Computed values

Pt3 Si8 Ta5 in Pm, biaxially strained by +1.5% in the (001) plane by DFT-r2SCAN → volume 15.3 Å³ per atom